Calculated properties

Task: estimate the PBEsol result for W3Ni (space group Pm-3m, no. 221).
Answer: electronic DOS in a window of about ±0.2 eV centered on the Fermi energy 0.768 states/eV per atom, mean Fermi speed 5.436 10⁵ m/s, G_VRH 90.28 GPa, E_Hill 245.8 GPa, elastic stiffness constant C11 344.8 GPa and elastic stiffness constant C12 271.7 GPa